Computed values

crystal	symmetry	system	method	remark	result
Mg31 S8 Sn1 Te24	Cm, No. 8	-	HSEsol	-	volume 30.4 Å³ per atom
K1 O6 Sn1 Ti1 Y1	P2<sub>1</sub>/c, No. 14	-	r2SCAN+rVV10	-	bulk modulus 124 GPa
Sc2O2Te	I4/mmm	-	HSE06	-	calculated least direct gap 2.48 eV
Fe9 La1 Si4	I4/mcm, No. 140	-	r2SCAN	-	net moment 1.55 μB per atom
Ge1 S1 Se1	P2<sub>1</sub>/c, No. 14	(100) surface	r2SCAN+D4	-	ionization potential 6.29 eV
Mn4 Nd3 Sn4	Immm, No. 71	-	r2SCAN	4f moments left out	largest atomic moment 4.00 μB; magnetisation 0.00 T; size of the spin polarisation at Fermi level 0.00 %; lead of parallel spins over the best other order -108 meV per magnetic atom
RbKBiNbO6	Pc	-	HSE06	-	calculated band gap 0.64 eV
Cu2 Ge1 Ni1	Pmmn, No. 59	(100) surface, slab: large	BEEF-vdW, on RPBE's structures	-	adsorption energy of H by BEEF-vdW -0.29 eV; adsorption energy of S by BEEF-vdW -1.15 eV; adsorption energy of H less that of S by BEEF-vdW 0.87 eV
As1 Cu1 Te1	Pnma, No. 62	compare: mixture	RPBE against the same mixture relaxed again	-	energy in RPBE above the mixture of its competing phases 16 meV per atom
K7La5H2O10	P-3m1	-	r2SCAN	-	density 4.13 g/cm³; energy above competing phases 4 meV/atom; cohesive energy 4.88 eV/atom
Nb3 O8 Tl1	Cmcm, No. 63	-	r2SCAN	-	density 5.44 g/cm³; energy above competing phases 3 meV/atom; cohesive energy 6.34 eV/atom
Br1 Cd2 P1 Se2 Zn2	Pc, No. 7	-	r2SCAN+rVV10	-	shear modulus 17 GPa; Young's modulus 46 GPa
Hf1 O4 Sn1	P2<sub>1</sub>2<sub>1</sub>2, No. 18	-	r2SCAN+rVV10	-	volume 11.9 Å³ per atom
Ca4 O5 Y1	I4/mmm, No. 139	-	r2SCAN	-	bulk modulus 126 GPa
SnGe2	Imma	(001) surface	r2SCAN	-	surface energy 0.73 J/m²
Li2 Mg1 Se4 Sn2	R3m, No. 160	(11-20) surface	r2SCAN+rVV10	-	surface energy 0.51 J/m²